Simulation summary

[DFT (r2SCAN)] HfCu₄Al₈ (I4/mmm): ρλ along the worst axis = 18.1 ×10⁻¹⁶ Ω m²
[DFT (r2SCAN)] ScFeGe (Pnma): ρλ along the worst axis = 27.2 ×10⁻¹⁶ Ω m²
[DFT (r2SCAN)] Mg2ZrTa3N6 (C2/m): ρλ along the worst axis = 28.5 ×10⁻¹⁶ Ω m²
[DFT (r2SCAN)] TcPt₃ (I4/mmm): ρλ along the worst axis = 23.5 ×10⁻¹⁶ Ω m²
[DFT (r2SCAN)] TaNiRhPt (I-4m2): ρλ along the worst axis = 12.6 ×10⁻¹⁶ Ω m²
[DFT (r2SCAN)] LaMgPd₂Ga (I4̄m2): ρλ along the worst axis = 20.0 ×10⁻¹⁶ Ω m²
[DFT (r2SCAN)] Nb₆W₅Mn (Immm): ρλ along the worst axis = 20.2 ×10⁻¹⁶ Ω m²
[DFT (r2SCAN)] CaSc₂Ga₆ (Immm): ρλ along the worst axis = 61.5 ×10⁻¹⁶ Ω m²
[DFT (r2SCAN)] AuSnP₂ (C2/m): ρλ along the worst axis = 26.2 ×10⁻¹⁶ Ω m²
[DFT (r2SCAN)] Ca₅Au₅Zn₂ (C2/m): ρλ along the worst axis = 23.7 ×10⁻¹⁶ Ω m²
[DFT (r2SCAN)] Ca2La2PdPt2 (C2/m): ρλ along the worst axis = 33.8 ×10⁻¹⁶ Ω m²
[DFT (r2SCAN)] HfTiMn (Imma): ρλ along the worst axis = 22.9 ×10⁻¹⁶ Ω m², transport spin polarization Pt = 26 %